Computed values

Ni6HfSi4 (space group No. 187) by r2SCAN -> imaginary part of the dielectric constant due to interband transitions at 0.5 eV 47, imaginary part of the dielectric constant due to interband transitions at 0.75 eV 39, imaginary part of the dielectric constant due to interband transitions at 1 eV 24, imaginary part of the dielectric constant due to interband transitions at 1.25 eV 23, imaginary part of the dielectric constant due to interband transitions at 1.5 eV 22, imaginary part of the dielectric constant due to interband transitions at 2 eV 18